Calculated properties

According to r2SCAN meta-GGA, monoclinic V₂Ta₂SrO₁₁ [Cm] has a net magnetic moment μ of 0.0 μB/atom.

At the r2SCAN meta-GGA level, orthorhombic Pt₂Ni₃Th [Amm2] shows a largest atom-resolved magnetic moment of 0.56 μ_B, a net magnetization of 0.17 T, an abs(P(E_F)) of 50 % and a lowest energy among non-FM spin configurations, referenced to FM of 16 meV per magnetic atom.

According to HSEsol, hexagonal TaBaSe₃ [P6₃/mmc] has a mean atomic volume of 26 Å3/atom.

At the r²SCAN+rVV10 level, orthorhombic Ru₂La₂Br [Amm2] (spin polarization neglected) shows a formation energy from the elements of -0.8 eV per atom.